Simulation summary

With PET-MAD-S 1.6 (machine-learned potential), we obtain for AgMo4 [Fmmm] a min. optical phonon freq. at Γ (imag. as negative) of 32.69 1/cm.
With PBE, we obtain for In3ScN4 [Pm-3m] (ε_[111] = +1.2%, uniaxial) a min. optical phonon freq. at Γ (imag. as negative) of 113.8 1/cm.